DFT results

DFT-PBEsol predicts that SiSn [P63mc] has a volume of 27.0 Å3/atom.
rigid-ion Morse (force field) gives ZrTi3O8 [Pm] a volume of 17.9 Å3/atom.
DFT-PBEsol gives orthorhombic MoB4 [No. 71] (+2% (001) biaxial strain) a volume of 8.7 Å3/atom.
PBE+D3(BJ) predicts that rhombohedral Ga4BAs5 [No. 160] has a volume of 21.6 Å3/atom.
GFN1-xTB (tight binding) predicts that tetragonal Co2Ni3Si10 [No. 139] (-1.5% (001) biaxial strain) has a volume of 14.3 Å3/atom.
MACE-MPA-0 (machine-learned potential) predicts that Ti7IrSi8 [Pm] has a volume of 14.5 Å3/atom.
DFT-PBEsol gives tetragonal CaCu2P2 [No. 139] a volume of 15.1 Å3/atom.
DFT-PBEsol gives NbAl3 [Cmmm] a volume of 16.1 Å3/atom.